| Compound | Symmetry | System | Functional | Remark | Result |
|---|---|---|---|---|---|
| Ir2MgSi (110) surface | Fm-3m, No. 225 | 6.3 Å film | DFT-PBEsol | - | DOS within ~0.2 eV of EF 0.558 states/eV per atom |
| ordered In0.5Ga0.5Bi | - | film, in (001) orientation,, about 15 Å thick, with As for the outermost Bi | DFT (LDA) | - | DOS within ~0.2 eV of EF 0.382 states/eV per atom |
| 4H-Cu (0001) surface | - | 6.2 Å film | MS2 | doubtful | DOS within ~0.2 eV of EF 0.348 states/eV per atom |
| IrNiSi2 | Pmc21, No. 26 | - | DFT (LDA) | - | DOS within ~0.2 eV of EF 0.339 states/eV per atom |
| Ge (110) surface | Ia-3, No. 206 | 9.8 Å film, hydrogen-capped | BLYP | - | DOS within ~0.2 eV of EF 0.019 states/eV per atom |
| AsInPt2 | Pmn21, No. 31 | - | DFT (LDA) | - | DOS within ~0.2 eV of EF 0.289 states/eV per atom; Voigt–Reuss–Hill shear modulus 42.17 GPa; isotropic Young's modulus in the Voigt–Reuss–Hill (VRH) scheme 116.3 GPa; VRH Poisson's ratio 0.379; speed of sound (longitudinal, polycrystalline) 3.965 km s⁻¹; speed of sound (shear waves, polycrystal) 1.749 km s⁻¹ |
| CNb2 (100) surface | Pnma, No. 62 | 10.9 Å film | optB88-vdW | - | DOS within ~0.2 eV of EF 0.737 states/eV per atom |
| L10 AuCu | P4/mmm, No. 123 | - | DFT (LDA) | - | DOS within ~0.2 eV of EF 0.295 states/eV per atom; average band velocity magnitude at EF 9.373 10⁵ m/s |
| BPTa2 | R-3m, No. 166 | - | DFT-PBEsol | - | DOS within ~0.2 eV of EF 0.373 states/eV per atom; average band velocity magnitude at EF 4.511 10⁵ m/s; Voigt–Reuss–Hill shear modulus 132.3 GPa; isotropic Young's modulus in the Voigt–Reuss–Hill (VRH) scheme 330.9 GPa; C11 386.3 GPa; C12 110.6 GPa |
| SiO2 | - | (100) film, about 10 Å thick, with Se for the outermost O | DFT-PBE | - | DOS within ~0.2 eV of EF 0.070 states/eV per atom |
| LiCdPtSn | F-43m | (110) surface, 9.2 Å film | WC | - | DOS within ~0.2 eV of EF 0.332 states/eV per atom |
| In (101) surface | I4/mmm, No. 139 | 16.2 Å film | DFT-PBE | doubtful | DOS within ~0.2 eV of EF 0.498 states/eV per atom |
| CuO2Sn | P4mm, No. 99 | 2D form, 4 layers | rev-vdW-DF2 | doubtful | DOS within ~0.2 eV of EF 0.332 states/eV per atom |
| CHfN2Zr2 | P-3m1, No. 164 | - | DFT-PBEsol | - | DOS within ~0.2 eV of EF 0.286 states/eV per atom; Voigt–Reuss–Hill shear modulus 174.3 GPa; isotropic Young's modulus in the Voigt–Reuss–Hill (VRH) scheme 427.1 GPa; C11 484.7 GPa; C12 136.9 GPa; C13 160.5 GPa |
| AlPb (100) surface | C2/m, No. 12 | 10.6 Å film | DFT-PBE | - | DOS within ~0.2 eV of EF 0.587 states/eV per atom |
| ReSSe | R3m, No. 160 | 2D form, 2 layers | PBE+D3(BJ) | - | DOS within ~0.2 eV of EF 0.685 states/eV per atom |